[LAK on r2SCAN geometries] amorphous In-Ga oxide (In:Ga = 1:5), O atom (bonded to 3 Ga; 2.53 Å from the defect) at an O vacancy holding one H (charge -1; as H on metal; the missing O was bonded to 1 In and 2 Ga; nearest metals Ga at 1.3 Å, Ga at 2.0 Å, In at 2.2 Å, Ga at 3.5 Å and Ga at 3.6 Å) (remark: such values missed their lab check; a learned potential made the glass; metals trap two of the electrons, and in HSE06 such forms are almost never as stable as charge +1): ¹⁷O C_Q = 4.16 MHz
[LAK on r2SCAN geometries] amorphous Ga-Zn oxide (Ga:Zn = 5:1), O atom (bonded to 3 Ga; 3.62 Å from the defect) at an O vacancy (charge 0; the missing O was bonded to 1 Ga and 2 Zn; nearest metals Ga at 1.5 Å, Zn at 1.6 Å, Zn at 2.5 Å, Ga at 3.2 Å and Ga at 3.5 Å) (remark: such values missed their lab check; a learned potential made the glass): ¹⁷O C_Q = 4.68 MHz
[HSE06 on r2SCAN geometries] amorphous In-Ga-Zn oxide (In:Ga:Zn = 3:2:1), O atom (bonded to 2 In and 1 Ga at 1.82 to 2.36 Å), defect-free, quenched sample 7 (remark: such values missed their lab check; a learned potential made the glass): ¹⁷O C_Q = 6.12 MHz